## V₄GaC₃ (No. 194)
r2SCAN results
net magnetic moment μ: 0.00 Bohr magnetons per atom

## Pt₂HgPo₃ (No. 164)
r2SCAN results
mean atomic volume: 27.3 Å^3/atom

## PrMg₄Pd₂ (No. 136)
r2SCAN results
remark: 4f levels left out
computed E_gap: 0.00 eV

## Ta2VC3 (C2/m)
PBEsol results
net magnetic moment μ: 0.00 Bohr magnetons per atom